DFT results

compound & symmetry & case & theory & remark & result \\
\hline
Co(0001) (clean surface) & - & reaction Ru(tmm)(CO)3 → C7H5O3Ru* + H* (by C-H scission; Ru(tmm)(CO)3 = tricarbonyl(trimethylenemethane)ruthenium), A = 0.84 nm², P = 10 Pa & transition-state theory on rev-vdW-DF2//r2SCAN+rVV10 & this method missed its lab check on sticking probabilities; the adsorbed molecule has a nearly broken bond; with estimated vibrations & Arrhenius activation energy for reaction from the adsorbed state (250 °C) 0.37 eV; decadic logarithm of the rate coefficient in s⁻¹ for reaction out of the adsorbed state at 250 °C 9.7 \\
substrate-free HfO2 film 4 cation layers thick, cut parallel to the (110) plane of the tetragonal P42/nmc crystal & - & Miller indices referred to a 3.6 × 3.6 × 5.2 Å cell, 2 H2O adsorbed per 26 Å² surface cell on each side & one-shot HSE06 on r2SCAN+rVV10 orbitals and geometries & not checked against measurements & ΔE vs. bulk m-phase (P21/c) and free H2O at 0 K 99.9 meV per cation; ΔE_bulk of the parent phase relative to the m-phase (P21/c) 155.5 meV per cation \\
an adlayer of AlF on Al/Ir-terminated IrAl(110) & - & 1.02 nm² cell & optB88-vdW//rev-vdW-DF2 & not checked against measurements; the surface itself rearranges & E_ads per adsorbate at 13.7 nm⁻² (average, negative = bound) -2.14 eV \\
4H-SiC & #186 & silicon-site palladium, 2b site, CN = 4 (C), d_avg = 1.89 Å & DD-RSH-CAM & less sure for a partly filled d or f shell & ε(2+/+) − Ev 0.51 eV; Ec − ε(2+/+) 2.82 eV; ε(+/0) − Ev 1.08 eV; Ec − ε(+/0) 2.26 eV; ε(0/-) − Ev 1.60 eV; Ec − ε(0/-) 1.74 eV \\
the reaction Ru(chd)(CO)* → Ru(chd)* + CO* on Ru(10-15) & - & chd: 1,3-cyclohexadiene & rev-vdW-DF2 & - & Ru-C bond length in the transition state (breaking bond) 2.31 Å; rigid-slab imaginary frequency at the first-order saddle point, given as a positive number 141 cm⁻¹; net atomic Bader charges summed over the adsorbate in the transition state -0.49 e; change in forward activation energy on including zero-point energy 0.00 eV \\
α-cristobalite SiO2(101) with a single-silanol density of 4.9 nm⁻² & - & band of the skeletal bend at CH bonded to two C and Hf (mixed with the skeletal bend at Hf bonded to five C, two N and O; bend of CH bonded to two C and Hf; the higher in wavenumber of 2 such; 2 modes per cell) at the reacting site before the step O-Hf(C5H5)(NMe2)2* → O-HfH(C5H5)(NMe2)* + MeN=CH2 (earlier: HfCp(NMe2)3 binds at O-H and loses NMe2 as HNMe2), 1.6 nm² per periodic cell & r2SCAN+rVV10 & such values missed their lab check in r2SCAN+rVV10 & harmonic vibrational frequency (intensity-weighted average) 862 cm⁻¹ \\
AlHI adsorbed on Al/Co-terminated CoAl(110) & - & - & rev-vdW-DF2 & this method missed its lab check; some starts fell apart, so it may be short-lived & E_f relative to Al(s) and HI(g) -3.15 eV \\
diamond cubic Si & - & platinum-nitrogen pair (Pt_{Si}–N_{Si}), charge 0, spin 1/2, about C1 symmetry, nucleus: Si with 4 Si at 2.35 to 2.37 Å, 5.96 Å from the atom with the most spin & r2SCAN on HSE06 geometries & this charge is never the stable one; the isotropic part lacks core polarization & Si-29 contact hyperfine constant -27.6 MHz; ²⁹Si anisotropic HFCC A_aniso (A∥ = A_iso + 2A_aniso) -3.47 MHz \\
F-terminated wurtzite ZnO(10-10) with 11.9 F/nm² & - & reaction Zn* + 2 F* + 2 HBr(g) → Zn vacancy + ZnBr2(g) + 2 HF(g) at a top Zn atom (originally bonded to 4 F and 1 O), 1.34 nm² slab cell & ωB97M-V//r2SCAN+rVV10 & r2SCAN+rVV10 missed its lab check on which materials etch; the surface is metastable, as it has a lower form & overall ΔE per removed atom 0.97 eV \\
isolated Ru adatom on one Co layer pseudomorphic with Cu(111) & - & - & r2SCAN+rVV10 & this method missed its lab check on metal adatoms; the added element's arrangement is assumed & adsorption energy relative to the free atom (negative = bound) -5.545 eV \\
amorphous InGaZnO4 (cooled at 3 K/ps) & - & O atom (bonded to 3 In and 1 Ga; 3.13 Å from the defect) at an O vacancy holding two H (charge +2; as one H on metal and a hydroxyl; the missing O was bonded to 2 In and 1 Zn; nearest metals In at 2.1 Å, Zn at 2.1 Å, In at 2.2 Å, Ga at 2.9 Å and Zn at 3.4 Å) & r2SCAN & not checked against measurements; a learned potential made the glass; without the cell's charged background, about 0.2 eV higher per unit of positive charge; with the core hole its sign may differ & initial-state O 1s core-level shift (CLS) from the mean O binding energy in the defect-free film 0.49 eV; ΔEB(O 1s, initial state) with respect to the same site in the defect-free cell 0.24 eV \\
Mo segregant at the Σ11 (113)[1-10] STGB in fcc Rh & - & one impurity atom per 0.84 nm² & r2SCAN & not checked against measurements & surface binding energy of the solute relative to a substitutional site in bulk Rh, negative for binding, for the site inherited from the cleaved boundary 0.11 eV \\
reaction SiCl2CH3* → SiClCH3* + Cl* on Si-terminated ZrSi2(021) (axes c < a < b) & - & - & r2SCAN+rVV10//rev-vdW-DF2 & the same calculation in rev-vdW-DF2 missed its lab check; the barrier may be too low, as DFT didn't follow the whole path & forward barrier Ea,fwd, referenced to the adsorbed reactant 0.58 eV \\
2H-WS2 & - & hydrogen-hydrogen pair (H_{i}–H_{i}), 2H polytype, at the measured lattice, charge 0, C2h symmetry, local vibrational mode: the 3rd highest of 5, mainly a rattling of the whole H2 molecule & r2SCAN & - & harmonic frequency 665 cm⁻¹; harmonic vibrational frequency of the doubly deuterated defect (both H → D) 503 cm⁻¹ \\
anatase TiO2 co-doped with 4 Al and 4 Sb on Ti sites per 8 formula units & - & lowest-energy configuration found, zero stress & LDA & the same calculation in r2SCAN+rVV10 missed its lab check; these methods wrongly put other TiO2 phases below rutile & ΔE_tot w.r.t. the rutile-type phase 227.0 meV per formula unit \\
pre-reaction complex of the gas-phase ligand exchange NbF5 + Al(C2H5)3 → Nb(C2H5)F4 + Al(C2H5)2F & - & multiplicity: singlet & ωB97X-D3(BJ) & - & molar entropy at 298 K and 1 bar referenced to the isolated reactants -177.6 J/(mol K); length of the additional Nb-C bond between the two reactants 3.05 Å; Mayer bond order (MBO) of the additional Nb–C bond linking the reactants 0.20; length of the additional Nb-H bond between the two reactants 2.26 Å; Mayer bond order (MBO) of the additional Nb–H bond linking the reactants 0.15; Hirshfeld group charge Q of the atoms originating from the first reactant 0.14 e \\
Si-terminated fluorite CoSi2(111)/Cl/Si-terminated fluorite CoSi2(111) junction with 11.4 Cl atoms/nm² & - & sequence given from the bottom, parallel close-packed rows, twinned leads & r2SCAN & an idealized interface & areal Bader charge density of the Cl -8.1 e/nm² \\
ZnTe & #216 & ruthenium interstitial, growth conditions chosen to minimise the dopant's formation energy, Ru chemical potential 0 eV referenced to the element & r2SCAN+rVV10 with HSE06 band edges & a lower state may be missing; not checked against measurements & formation energy with the Fermi level at midgap 2.93 eV \\
Mo(110) (clean surface) & - & reaction SiMe2(nOct)(NMe2) → SiMe2(nOct)* + NMe2* (SiMe2(nOct)(NMe2) = (dimethylamino)dimethyl(octyl)silane), in-plane cell area 1.54 nm² & rev-vdW-DF2//r2SCAN+rVV10 & r2SCAN+rVV10 missed its lab check on barriers; crowded by its periodic images & activation energy from the adsorbed state 0.62 eV; transition-state energy relative to the separated reactants -1.20 eV \\
Pt_3 cluster on TiN(111) with F at 100% of the next-layer N sites & - & lowest-energy structure found, surface reactions included & PBEsol & the same calculation in r2SCAN+rVV10 missed its lab check; may include a change of the surface itself; it reacts with the surface, and a lower structure may well be missing; an idealized termination & energy gain per atom on clustering of isolated adatoms (positive if clustering is favourable) 0.70 eV; E_f/atom, referenced to the bulk metal 1.95 eV \\
Ta(CH3OH)(NH)* → Ta(NH)* + CH3OH* on TaN(10-11) (ε phase, N-term.) & - & - & RPBE//rev-vdW-DF2 & - & forward barrier Ea,fwd, referenced to the adsorbed reactant 0.90 eV \\
AlRh & #221 & antiphase domain boundary on (110), nominal translation 1/2[1-11], laterally offset from the ideal structure, under 3% out-of-plane compression, accounting for work against that fixed stress & RPBE on r2SCAN geometries & the same calculation in r2SCAN missed its lab check & fault energy per unit area 832 mJ/m² \\
Hf0.25Zr0.75O2 with the monoclinic P21/c structure, Y acceptors on 12.5% of the cation sublattice, O-site vacancies (3.12%) providing charge compensation & - & no applied stress, one SQS realization with cell contents Zr21Hf7Y4O62 & r2SCAN+rVV10 & - & εr^S (static, mean) 18.7; smallest principal component of the clamped static dielectric tensor 16.1; middle eigenvalue of the static dielectric tensor at fixed strain 19.2; largest principal static dielectric constant at fixed strain 20.8 \\
Sc + Mn system (two neutral atoms in free space) & - & putative electronic ground state & scalar-relativistic r2SCAN & - & highest occupied orbital eigenvalue εH at 1.1 Å -3.14 eV; highest occupied orbital eigenvalue εH at 1.2 Å -2.48 eV; highest occupied orbital eigenvalue εH at 1.3 Å -3.00 eV; highest occupied orbital eigenvalue εH at 1.4 Å -3.14 eV; highest occupied orbital eigenvalue εH at 1.5 Å -3.29 eV; highest occupied orbital eigenvalue εH at 1.6 Å -2.96 eV \\
CH3NH2* dissociation to CH2NH2* + H* on Ni-terminated δ-Ni2Si(100) (cell axes ordered b < a < c) & - & - & rev-vdW-DF2 & not checked against measurements & surface reaction energy ΔE, each adsorbate in its own cell 0.56 eV \\
non-crystalline Ga2O3 & - & Ga atom (bonded to 6 O; to 5 O without the defect; 3.68 Å from the defect) at an O vacancy (charge +2; the missing O was bonded to 3 Ga; nearest metals Ga at 1.7 Å, Ga at 2.0 Å, Ga at 2.0 Å, Ga at 3.0 Å and Ga at 3.5 Å) & HSE06 on r2SCAN geometries & such values missed their lab check; a learned potential made the glass; includes a lasting rearrangement of the glass & ⁷¹Ga quadrupole coupling constant (C_Q) -24.7 MHz \\
ZnSe & #216 & decohesion between adjacent (110) planes & r2SCAN & this method missed its lab check; leaves out plastic flow and lattice trapping & minimum Griffith mode-I fracture toughness over crack-front directions 0.259 MPa m^0.5; maximum Griffith mode-I fracture toughness over crack-front directions 0.282 MPa m^0.5 \\
the gas-phase dissociation Ni(C2H4)(CO)2 → Ni(CO)2 + C2H4 & - & - & PBE0-D3(BJ)//ωB97X-D3(BJ) & not checked against measurements & bond cleavage energy at 0 K 1.46 eV \\
gas-phase dissociative electron attachment e⁻ + ZrF(NMe2) → Zr(NMe2) + F⁻ & - & - & B2GP-PLYP-D3(BJ)//ωB97X-D3(BJ) & not checked against measurements; a ground state's spin is unsure & thermodynamic threshold energy at 0 K 3.32 eV \\
cubic Sc2O3 & - & scandium-site hafnium, 24d site, 6-fold O coordination, mean distance 2.12 Å & r2SCAN & this charge state isn't settled & dNN(Hf–O) at q = -1 2.04 Å; Hf displacement from the ideal lattice site, charge state -1 0.25 Å \\
α′-InAg3 & - & monocrystalline, zero surface specularity, mean over crystallographic orientations & r2SCAN with spin–orbit coupling + a Boltzmann size-effect model & not checked against measurements; its bulk resistivity comes from a calculation that missed its lab check & 295 K resistivity of a 5 nm-thick film 14.4 micro-ohm cm; 295 K resistivity of a 10 nm-thick film 10.3 micro-ohm cm; 295 K resistivity of a 20 nm-thick film 8.03 micro-ohm cm; 295 K resistivity of a 50 nm-thick film 6.62 micro-ohm cm \\
V + Mn system (two neutral atoms in free space) & - & lowest electronic state found, interaction energy divided by the bare nuclear Coulomb repulsion & scalar-relativistic r2SCAN & not checked against measurements; r2SCAN's free V atom has a configuration that isn't the lowest in CCSD(T) & screening function of the repulsive pair potential at 1.4 Å 0.000153; screening function of the repulsive pair potential at 1.5 Å -0.000107; screening function of the repulsive pair potential at 1.6 Å -0.000235 \\